crystal & space group & functional & result \\
\hline
C14H12O2 & P-1 & r²SCAN + SOC & spin splitting ΔE_VB 0.00 meV; spin-splitting parameter α of the valence band 0.00 eV Å; conduction-band spin splitting 0.00 meV; conduction-band spin-splitting constant α 0.00 eV Å \\
CuSr2O2I & R-3m & r²SCAN shifted to the HSE06 gap & ordinary index n_o at 589 nm (E ⊥ c) 1.97; refractive index for 589 nm light polarised parallel to the c-axis 1.92 \\
C3H3AgN2O3S & P2_1/c & r²SCAN+rVV10 & elastic tensor component C46 2.7 GPa \\
W2LaLiO8 & P-1 & r²SCAN shifted to the HSE06 gap & refractive index n at 45° from [100] (λ = 589 nm) 2.04; refractive index at 21° from [001] at a wavelength of 589 nm 2.08; refractive index n at 46° from [100] (λ = 589 nm) 2.13 \\
Mg6GaSn5 & P2/m & r²SCAN & average volume per atom 22.7 Å3/atom \\
V2NbTi2B6 & Cmmm & r²SCAN & first-neighbor distance r(B–B) 1.79 angstrom; shortest V–B bond length 2.24 angstrom; shortest Ti–B bond length 2.32 angstrom; shortest Nb–B bond length 2.39 angstrom \\
ZnMoTi2 & P4/mmm & r²SCAN & electric field gradient V_zz at Ti 2.75 ×10²¹ V/m²; η_Q(Ti) 0.22; absolute value of eQV_zz/h at the titanium nucleus 16.4 MHz; highest-frequency Ti NQR line 3.50 MHz; electric field gradient V_zz at Mo -8.01 ×10²¹ V/m²; η_Q(Mo) 0.00 \\
CuSbS3 & R-3 & r²SCAN+rVV10 & band gap pressure coefficient 39.6 meV/GPa; calculated V(dE_g/dV) -1.29 eV; calculated direct-gap volume deformation potential a_V -1.67 eV; bulk modulus under hydrostatic loading 32.6 GPa \\
Pt4Ge2Bi3 & C2/m & r²SCAN & mean Bader charge on platinum atoms -0.77 e; mean Bader charge on germanium atoms 0.59 e; mean Bader charge on bismuth atoms 0.63 e \\
GaHf4C2Se & P-6m2 & r²SCAN & modulus of elasticity in shear 118 GPa; Young's modulus 283 GPa; ν 0.20; mass density 11.5 g/cm³; bulk modulus under hydrostatic loading 157 GPa; universal elastic anisotropy (A_U) 0.01 \\
ZnPd7P2Te2 & I4/mmm & r²SCAN & Fermi-level DOS including spin-orbit effects 0.38 per eV per atom \\
CoRb2F5 & Pmmm & r²SCAN+U & average volume per atom 18.7 Å3/atom \\